Calculated properties

- Sr-doped m-HfO2 (P21/c), 3.12 cat% Sr, with 1.56% compensating O vacancies, polar-phase (001) in-plane lattice, ε_∥ = 0%, this phase in its lowest-energy epitaxial orientation, single quasirandom Hf31SrO63 supercell: r2SCAN+rVV10 average Born effective charge of Sr 2.68 e, average Born effective charge of Hf 5.11 e, average Born effective charge of O -2.56 e